Simulation summary

[HSE06] Re2SSeTe2 (R3m): net magnetic moment = 0.3 μB/atom